DFT results

Task: estimate the r2SCAN+rVV10 result for monoclinic C6H6LiNO4 (P21/c, No. 14).
Answer: stiffness coefficient c11 30.6 GPa, stiffness coefficient c12 19.7 GPa, stiffness coefficient c13 26.7 GPa, stiffness coefficient c22 41.2 GPa, stiffness coefficient c23 20.1 GPa and stiffness coefficient c33 43.1 GPa

Task: estimate the r2SCAN+rVV10 result for monoclinic InSb2Se (P21/m, No. 11).
Answer: stiffness coefficient c44 22.4 GPa, stiffness coefficient c55 9.9 GPa, stiffness coefficient c66 14.5 GPa, stiffness coefficient c15 -12.6 GPa, stiffness coefficient c25 1.7 GPa and stiffness coefficient c35 -3.8 GPa

Q: What does r2SCAN+rVV10 give for triclinic C8H6EuNO8 (P-1, No. 2)?
A: The stiffness coefficient c11 is 46.6 GPa, the stiffness coefficient c12 is 22.3 GPa, the stiffness coefficient c13 is 21.7 GPa, the stiffness coefficient c22 is 21.1 GPa, the stiffness coefficient c23 is 25.3 GPa and the stiffness coefficient c33 is 107 GPa.

Task: estimate the r2SCAN result for triclinic Cu3O3F (P-1, No. 2).
Answer: stiffness coefficient c24 -6.2 GPa, stiffness coefficient c25 -2.2 GPa, stiffness coefficient c26 27.7 GPa, stiffness coefficient c34 -14.2 GPa, stiffness coefficient c35 11.5 GPa and stiffness coefficient c36 4.2 GPa

Q: What does r2SCAN give for orthorhombic Zr2Zn (Cmcm, No. 63)?
A: The stiffness coefficient c11 is 130 GPa, the stiffness coefficient c12 is 81.6 GPa, the stiffness coefficient c13 is 90.1 GPa, the stiffness coefficient c22 is 169 GPa, the stiffness coefficient c23 is 49.2 GPa and the stiffness coefficient c33 is 158 GPa.

Q: What does r2SCAN give for monoclinic TaSbO5 (C2/c, No. 15)?
A: The stiffness coefficient c46 is -6.6 GPa.

Task: estimate the r2SCAN result for orthorhombic Sr2MgS3 (Pnma, No. 62).
Answer: stiffness coefficient c44 27.5 GPa, stiffness coefficient c55 27.8 GPa and stiffness coefficient c66 35.7 GPa

Q: What does r2SCAN give for Cr7Se8 (C2/m)?
A: The stiffness coefficient c46 is -2.7 GPa.